Calculated properties

r2SCAN+U run on CrWO₄ (Cmmm, #65) finished: net magnetic moment μ = 0.67 μ_B/atom
r2SCAN run on thorium nitride iodide (P4/nmm, #129) finished: formation energy from the elements = -2.04 eV per atom
r2SCANh run on Na₂HgO₂ (I4/mmm, #139) finished: net magnetic moment μ = 0.00 μ_B/atom
vdW-DF-cx run on LuCuTe₂ (P3m1, #156) finished: density = 7.69 g/cm^3, energy above the convex hull of competing phases = 43 meV atom⁻¹
r2SCAN+rVV10 run on K₃AuS₂ (Ibam, #72) finished: net magnetic moment μ = 0.00 μ_B/atom
r2SCAN+U run on FeV2O4 (Fddd) finished: calculated bandgap = 1.08 eV
PBE run on Cr₄Mn₃As₃ (I4/mmm, #139) finished: maximum magnetic moment on an individual atom = 3.08 μ_B, saturation magnetic polarisation J_s = 0.00 T, magnitude of the spin polarization at the Fermi level = 0.0 %
r2SCAN run on Ba2Ag2NiO2S2 (I4/mmm) finished: volume per atom = 18.7 Å³/atom
r2SCAN+U fit to orders run on spinel manganous ferrite, transition: Curie finished: mean-field estimate of the Curie point from J_ij fitted to spin-configuration energies = 716 K, Weiss constant from a fit to ordered spin states = -810 K, magnon bandwidth from energy mapping = 101 meV, spin-wave stiffness constant from a fit to the energies of magnetic configurations = 363 meV Å² [measured: Curie-Weiss temperature = 580 K (spinel, polycrystal, magnetic susceptibility)]
HSE06 run on BaPa₂O₆ (P6₃/mcm, #193) finished: calculated minimum vertical gap between the valence and conduction bands = 5.26 eV
r2SCAN run on Ca₃SnS₄ (Pmn2₁, #31) finished: volume per atom = 23.6 Å³/atom
r2SCAN run on CaCu3O4 (P4/mmm) finished: volume per atom = 12.0 Å³/atom